Computed values

formula & space group & system & method & result \\
\hline
2H-MoS2 & P63/mmc & Ge on S's site & r2SCAN+rVV10 & germanium Bader net charge at a total defect charge of 0 0.15 e; germanium Bader net charge at a total defect charge of -1 0.03 e; germanium Bader net charge at a total defect charge of -2 -0.04 e \\
zinc-blende AlAs & F-43m & Ge on As's site & r2SCAN & germanium Bader net charge at a total defect charge of +1 -1.73 e; germanium Bader net charge at a total defect charge of -1 -2.40 e \\
ceria (CeO₂) & - & Ge on the Ce site & r2SCAN & germanium Bader net charge at a total defect charge of +4 2.46 e; germanium Bader net charge at a total defect charge of +3 2.47 e; germanium Bader net charge at a total defect charge of +2 2.47 e; germanium Bader net charge at a total defect charge of 0 2.42 e \\
zinc-blende InAs & F-43m & Ge on In's site & r2SCAN+rVV10 & germanium Bader net charge at a total defect charge of +1 0.55 e \\
orthorhombic Sb₂Se₃ & - & Ge on the Sb site, on the 4c site with 6 Se neighbours at a mean 2.95 Å & r2SCAN+rVV10 & germanium Bader net charge at a total defect charge of +3 1.01 e; germanium Bader net charge at a total defect charge of -1 0.72 e \\
cubic In₂O₃ & - & Ge on the In site, on the 8a site with 6 O neighbours at a mean 2.18 Å & r2SCAN & germanium Bader net charge at a total defect charge of +1 2.48 e \\
ferroelectric TaLiO₃ & R3c, rhombohedral & Ge on the Ta site & r2SCAN & germanium Bader net charge at a total defect charge of +3 2.53 e; germanium Bader net charge at a total defect charge of -1 2.56 e; germanium Bader net charge at a total defect charge of -3 1.52 e \\